Compound; System; Theory; Remark; Result
bare amorphous HfO2; reaction Ru(EtCp)2 → Ru(EtCp)* + EtCp* (Ru(EtCp)2 = bis(ethylcyclopentadienyl)ruthenium), 1.19 nm² cell; HSE06-D3(BJ)//r2SCAN+rVV10; "not checked against measurements; one patch of a glass that a learned potential made"; reaction energy (from the separated reactants to the adsorbed products, with the surface annealed) -1.09 eV
bare TiN(100) slab; reaction Mo(CO)6 → MoC6O6* (in which its C bonds to the surface's N), 1.16 nm² surface unit cell; optB88-vdW//r2SCAN+rVV10; not checked against measurements; reaction energy (from the separated reactants to the adsorbed products) -1.12 eV
α-cristobalite SiO2(101) with 4.9 NH2 per nm²; reaction N-H* + MoOCl4 → N-MoCl4(OH)*, 1.63 nm² cell; optB88-vdW//r2SCAN+rVV10; "not checked against measurements; includes a surface proton's move; other bonds change too; the slab has a lower form; the surface is metastable, as it has a lower form"; reaction energy (from the separated reactants to the adsorbed products) 0.01 eV
disordered RuO2 on Ru(0001) with an OH density of 3.8 nm⁻² (ruthenium native-oxide model); "reaction Ru(tmm)(CO)3 → Ru(tmm)(CO)2* + CO (Ru(tmm)(CO)3 = tricarbonyl(trimethylenemethane)ruthenium) at a full inhibitor layer of 3-hexyne (bound by hexyne → C6H10*; 0.6 per nm²), 1.57 nm² surface unit cell"; r2SCAN+rVV10; "not checked against measurements; one patch of a glass that a learned potential made"; reaction energy (from the separated reactants to the separated products) 0.27 eV
amorphous Al2O3 with 7.2 OH per nm²; "reaction [C6H6N]* + WOCl4 → Cl* + [C6H6N]WOCl3 at a full inhibitor layer of aniline (bound by aniline + OH* → C6H6N* + H2O; 4.5 per nm²), 1.11 nm² cell"; HSE06-D3(BJ)//r2SCAN+rVV10; "not checked against measurements; one patch of a glass that a learned potential made; the slab has a lower form"; reaction energy (from the separated reactants to the separated products) -0.31 eV
bare Pt(111); "reaction Ru(acac)2(CO)2 → C12H13O6Ru* + H* (by C-H scission; Ru(acac)2(CO)2 = bis(acetylacetonato)dicarbonylruthenium), 1.67 nm² cell"; rev-vdW-DF2//r2SCAN+rVV10; "not checked against measurements; its electronic state is in doubt"; reaction energy (from the separated reactants to the adsorbed products) -2.48 eV
hydroxylated rutile SnO2(110), with 4.7 terminal OH and 4.7 bridging OH per nm²; reaction O-H* + MoOCl4 → O-MoOCl3* + HCl, 1.29 nm² cell; r2SCAN+rVV10; "not checked against measurements; other bonds change too; sensitive to the slab's thickness"; "reaction energy (from the separated reactants to the adsorbed products) -0.66 eV; reaction energy (from the separated reactants to the separated products) -0.18 eV; desorption energy of the gaseous product 0.48 eV"
bare Ru(0001); "reaction Ru(tmm)(CO)3 → C7H5O3Ru* + H* (by C-H scission; Ru(tmm)(CO)3 = tricarbonyl(trimethylenemethane)ruthenium) at a full inhibitor layer of diethyl sulfide (bound by Et2S → C2H5S* + C2H5*; 2.5 per nm²), 1.57 nm² cell"; rev-vdW-DF2//r2SCAN+rVV10; "not checked against measurements; the inhibitors move aside, over an unknown barrier"; reaction energy (from the separated reactants to the adsorbed products) -0.79 eV
clean (001) surface of C54-TiSi2; "reaction MoCl5 → MoCl4* + Cl* at a full inhibitor layer of ethanol (bound by EtOH → C2H5O* + H*; 5.1 per nm²), 1.57 nm² surface unit cell"; rev-vdW-DF2//r2SCAN+rVV10; "not checked against measurements; the inhibitors move aside, over an unknown barrier; the slab has a lower form"; reaction energy (from the separated reactants to the adsorbed products) -1.74 eV
a-Si3N4 with an areal density of 4.3 per nm² for NH2 and 4.3 per nm² for NH; reaction N-H* + Rh(acac)3 → N-Rh(acac)2* + Hacac (Rh(acac)3 = tris(acetylacetonato)rhodium), 2.33 nm² surface unit cell; HSE06-D3(BJ)//r2SCAN+rVV10; "not checked against measurements; its edge-sharing tetrahedra may be unusually reactive; one patch of a glass that a learned potential made; the slab has a lower form"; "reaction energy (from the separated reactants to the adsorbed products) -0.30 eV; reaction energy (from the separated reactants to the separated products) 0.97 eV; desorption energy of the gaseous product 1.26 eV"
H/Co(0001) (θ = 1 ML, fcc hollows); "reaction Ru(tmm)(CO)3 → C7H5O3Ru* + H* (by C-H scission; Ru(tmm)(CO)3 = tricarbonyl(trimethylenemethane)ruthenium), 0.84 nm² surface unit cell"; RPBE//r2SCAN+rVV10; not checked against measurements; reaction energy (from the separated reactants to the adsorbed products) 3.00 eV
bare copper(110); reaction Ru(tmm)(CO)3 → Ru(tmm)(CO)2* + CO* (Ru(tmm)(CO)3 = tricarbonyl(trimethylenemethane)ruthenium), 1.08 nm² surface unit cell; r2SCAN+rVV10; not checked against measurements; reaction energy (from the separated reactants to the adsorbed products, with the surface annealed) -2.37 eV